Compound & Space group & System & Functional & Upper cut-off frequency enclosing 50% of the integrated spectral thermal conductivity κ(ω) [cm^-1] & Upper cut-off frequency enclosing 90% of the integrated spectral thermal conductivity κ(ω) [cm^-1] \\
\hline
CrSbSe & P2_13, no. 198 & T = 300 K & DFT-r2SCAN & 56 & 84 \\
CoMn5O12 & C2/m, no. 12 & T = 300 K & r²SCAN+U+rVV10 & 156 & 308 \\
Zn3Al2SeS5 & R3 & at 300 K & DFT-r2SCAN & 40 & 75 \\
Pr2Te4O11 & C2/c, no. 15 & T = 600 K & DFT-r2SCAN & 38 & 172 \\
Ca2Al2O5 & Ima2 & at 300 K & DFT-r2SCAN & 84 & 454 \\
ZrS2 (zirconium disulfide) & Fd-3m, no. 227 & T = 300 K & DFT-r2SCAN & 41 & 83 \\
LiBaAs & P-6m2 & at 600 K & r²SCAN+rVV10 & 58 & 108 \\
NiBSe3 & C2/m, no. 12 & T = 600 K & r²SCAN+rVV10 & 56 & 119 \\
TiMnIrSi & F-43m, no. 216 & T = 600 K & DFT-r2SCAN & 95 & 291 \\
Ba2MnO3 & C2/c & at 300 K & r²SCAN+U & 41 & 126 \\
α-boron oxide & P3_121, no. 152 & T = 600 K & DFT-r2SCAN & 150 & 763 \\
NdTiO3 & Pnma & at 600 K & r²SCAN+U & 66 & 298 \\
Cs3As2Cl9 & P-3m1 & at 300 K & r²SCAN+rVV10 & 29 & 173 \\
alpha-germanium monosulfide & - & T = 300 K & r²SCAN+rVV10 & 60 & 125 \\
Mn3Al2Si3O12 & Ia-3d & at 600 K & r²SCAN+U & 66 & 412 \\
SrUP2S8 & P4_2/mbc, no. 135 & T = 600 K & r²SCAN+rVV10 & 30 & 62 \\
Ba2GaTaO6 & Fm-3m, no. 225 & T = 300 K & DFT-r2SCAN & 83 & 316 \\
Mg2SnSiN4 & I-42m, no. 121 & T = 600 K & DFT-r2SCAN & 91 & 291 \\
Ag2NiPdO4 & P2/m, no. 10 & T = 300 K & r²SCAN+U & 74 & 213 \\
HoAsO4 & I41/amd & at 600 K & DFT-r2SCAN & 65 & 171 \\
K2MnU3O11 & R-3c, no. 167 & T = 600 K & r²SCAN+U & 54 & 669 \\
SrCrO4 & I41/a & at 300 K & DFT-r2SCAN & 68 & 182 \\
CaPdTeO6 & P-31c, no. 163 & T = 300 K & DFT-r2SCAN & 91 & 172 \\
SnGe3S4 & Pm, no. 6 & T = 300 K & r²SCAN+rVV10 & 51 & 117 \\
CrSbTe & P2_13, no. 198 & T = 300 K & DFT-r2SCAN & 55 & 84 \\
SrZnPdF6 & P312 & at 300 K & DFT-r2SCAN & 44 & 115 \\
Mg2GeS4 & I-42m, no. 121 & T = 300 K & DFT-r2SCAN & 52 & 150 \\
Ca3Al3SbSi2O14 & P321, no. 150 & T = 600 K & DFT-r2SCAN & 189 & 778 \\
CuZnRhO4 & Imma, no. 74 & T = 600 K & DFT-r2SCAN & 63 & 165 \\
KBO2 & R-3c & at 300 K & DFT-r2SCAN & 55 & 144 \\
Ca2FeN2 & C2/m, no. 12 & T = 300 K & DFT-r2SCAN & 80 & 178 \\
Ni4B3 & Pnma & at 300 K & DFT-r2SCAN & 84 & 181 \\